Calculated properties

Au diffusion along the Rh(111)/Ti-terminated TiN(111) coincidence interface, lattices matched 16:13 by surface cells, in-plane rotation 13.9°, TiN lattice strained to fit by -0.4% and -0.4% | RPBE (remark: the same calculation in r2SCAN missed its lab check; an idealized interface; metastable, as the host can rebuild around the defect) | relative energy of the substitutional Au–vacancy pair on Rh sites, referenced to the most stable Au state there 1.21 eV